DFT results

## fcc aluminum, (001) surface plane, 4.0 Å film
EAM (force field) results
surface energy: 1.00 J/m²
observed: Al (Fm-3m): mean surface energy = 0.98 J/m² (crystal-vapor)

## Na2PdC2 (P-3m1, #164), (11-20) surface plane, 8.9 Å film
PET-MAD-S 1.6+D3(BJ) (machine-learned potential) results
surface energy: 0.62 J/m²

## GaAl2P3 (I-4m2), (100) surface, 3.9 Å film
DFT (LDA) results
remark: doubtful: it includes the strain energy of another functional's geometry
surface energy: 0.85 J/m²

## rock-salt LaSb (Fm-3m), (001) surface, 16.1 Å film
DFT-PBE results
surface energy: 0.49 J/m²

## yttrium orthoaluminate (YAlO3) (R-3c, #167), (11-20) surface plane, 7.9 Å film
DFT-PBE results
remark: doubtful: it includes the strain energy of another functional's geometry
surface energy: 1.28 J/m²

## Cs2ZrPAs (Immm, #71), (010) surface plane, 5.3 Å film
RPBE results
remark: doubtful: it includes the strain energy of another functional's geometry
surface energy: 0.16 J/m²

## SrIn2As2 (P6_3/mmc, #194), (11-20) surface plane, 6.5 Å film
DFT-PBE results
surface energy: 0.67 J/m²

## WTiO4 (Cmmm, #65), (010) surface plane, 6.9 Å film
optB88-vdW results
surface energy: 1.09 J/m²

## ScAlN2 (P3m1), (11-20) surface, 10.0 Å film
PET-OMAD-S (machine-learned potential) results
surface energy: 1.49 J/m²

## GaAl5As6 (C2/m, #12), (100) surface plane, 6.7 Å film
SevenNet-0 (machine-learned potential) results
surface energy: 0.31 J/m²

## Fe2PtPd (Pmmm, #47), (110) surface plane, 8.7 Å film
DFT-PBEsol results
surface energy: 2.06 J/m²

## thallium gallium telluride (TlGaTe2) (I4/mcm, #140), (100) surface plane, 8.4 Å film
PET-OMAD-S (machine-learned potential) results
surface energy: 0.17 J/m²

## zinc-blende cadmium selenide (F-43m, #216), (110) surface plane, 4.4 Å film
DFT-PBE results
surface energy: 0.21 J/m²

## BaFe2PAs (I4mm), (100) surface, 5.8 Å film
DFT-PBEsol results
remark: doubtful
surface energy: 1.62 J/m²

## CoAuAl3 (P3m1, #156), (11-20) surface plane, 6.1 Å film
DFT (LDA) results
surface energy: 1.70 J/m²

## MgCuAl2 (Cmcm), (001) surface, 7.1 Å film
DFT-PBE results
remark: doubtful: it includes the strain energy of another functional's geometry
surface energy: 1.41 J/m²

## BaZnOS (Cmcm), (100) surface, 9.8 Å film
optB88-vdW results
remark: doubtful: it includes the strain energy of another functional's geometry
surface energy: 1.08 J/m²

## Ga2NAs (P3m1, #156), (11-20) surface plane, 3.6 Å film
DFT-PBEsol results
surface energy: 0.15 J/m²

## HfZrCN (P4/mmm, #123), (110) surface plane, 4.6 Å film
DFT-PBE results
surface energy: 1.61 J/m²

## Sn4PbS3Te2 (R3m), (11-20) surface, 4.3 Å film
PW91 results
remark: doubtful: it includes the strain energy of another functional's geometry
surface energy: 0.20 J/m²

## InZrCN (P4/mmm, #123), (110) surface plane, 7.0 Å film
DFT (LDA) results
remark: doubtful: it includes the strain energy of another functional's geometry
surface energy: 1.29 J/m²

## zinc-blende ZnSe (F-43m), (110) surface, 4.0 Å film
DFT-PBE results
remark: doubtful: it includes the strain energy of another functional's geometry
surface energy: 0.24 J/m²
observed: surface energy = 0.6 J/m² ((110) face, fracture energy, fracture experiments)

## Al3Ag (Pm-3m, #221), (111) surface plane, 9.4 Å film
EAM (force field) results
surface energy: 0.95 J/m²

## low quartz (silica), (0001) surface plane, 7.3 Å film
SevenNet-l3i5+D3(BJ) (machine-learned potential) results
surface energy: 2.41 J/m²
observed: SiO2 (quartz, P3121): mean surface energy = 0.78 J/m² (powder)